bare cubic TaN(100), distorted, surface Ta atom (bonded to 5 N, and to O of the adsorbate; 0.5 Å below the adsorbate-free surface's top heavy atom) beside reacted acetic acid (split into C2H3O (on Ta) and OH (on Ta)), coverage 0.65 per nm²
functional: RPBE ΔSCF on r2SCAN+rVV10 geometries
remark: its lab check passed, but had no case like this; the thin slab distorts; the surface is metastable, as it has a lower form; the slab is probably too thin, so it may be 0.4 eV off; other products may be lower
Ta 4f7/2 binding energy shift relative to the substrate peak: 0.31 eV